Calculated properties

We ran HSE06 with spin–orbit coupling on Zn2Si2As3P (C2) and found that its σ/τ in the direction of maximum conductivity at zero doping and T = 900 K is 0.00015 ×10¹⁸ per Ω m s, its relaxation-time-normalized conductivity at 900 K (undoped, second-highest principal value) is 0.00014 ×10¹⁸ per Ω m s and its σ$_3$/τ (undoped, 900 K) is 0.00013 ×10¹⁸ per Ω m s. When K$_2$AuP (Cmcm, No. 63) is calculated with HSE06 with spin–orbit coupling, the intrinsic electrical conductivity in the a direction divided by the relaxation time at 900 K is 0.00076 ×10¹⁸ per Ω m s, the b-axis electrical conductivity per relaxation time σ/τ of the undoped material at 900 K is 0.00081 ×10¹⁸ per Ω m s and the relaxation-time-normalized electrical conductivity of the undoped crystal parallel to the c axis at 900 K is 0.0044 ×10¹⁸ per Ω m s. We ran r²SCAN with spin–orbit coupling on InSbS3 (Pnma) and found that its σ/τ (undoped, 900 K) is 0.00056 ×10¹⁸ per Ω m s. We ran r²SCAN with spin–orbit coupling on NdSb (Fm-3m) (remark: The undoped crystal's own electrons and holes change the coefficient by 10 μV/K or more up to 10²¹ per cm³ at 300 K, up to 10²¹ at 600 K and up to 10²¹ at 900 K, and the second set's often at heavier doping and lower temperature too. Those values, of which some even have their sign reversed, hang on the overlap, and on giving electrons and holes the same relaxation time. r2SCAN can close a real gap. In the DFT code and without spin-orbit coupling, HSE06 gives these bands no gap) and found that its σ/τ (undoped, 300 K) is 95 ×10¹⁸ per Ω m s, its σ/τ (undoped, 600 K) is 97 ×10¹⁸ per Ω m s and its σ/τ (undoped, 900 K) is 99 ×10¹⁸ per Ω m s.